Calculated properties

r²SCAN, for the best-conducting or the mean polarisation run on Li6NiZn2Si3 (space group Imm2) finished: lowest plasmon energy for the most conductive or the average polarisation = 1.80 eV
r²SCAN, for the best-conducting or the mean polarisation run on Li2AgSn2 (space group I41/amd) finished: lowest plasmon energy for the most conductive or the average polarisation = 12.09 eV